Simulation summary

We ran MS2 on Rb2SiF6 (Fm-3m) (on the lattice of K2SiF6) and found that its electron band mass is 0.52 mₑ.
We ran PBE on BaCaTi2O6 (P4/mmm) (at 8 GPa) and found that its electron band mass is 0.57 mₑ.
We ran PBEsol on MgCdZnSe3 (P3m1) (on the lattice of MgCdZnS3) and found that its electron band mass is 0.13 mₑ.
We ran PBEsol+U on KLaZr2O6 (P4/mmm) and found that its electron band mass is 0.57 mₑ.
We ran PBE on beta-zinc pyrovanadate (at 6 GPa) and found that its electron band mass is 1.36 mₑ.
When Cd3ZnSe4 (P3m1) (-2.25% biaxial strain in the (0001) plane, other dimensions held) is calculated with PBEsol, the electron band mass is 0.07 mₑ.
We ran PW91 on HfZrTi2O8 (C222) (+1.5% biaxial strain in the (001) plane) (remark: doubtful) and found that its electron band mass is 0.80 mₑ.
When In2GaAlN4 (Pm) (-1% uniaxial strain along [010]) is calculated with GLLB-SC, the electron band mass is 0.15 mₑ.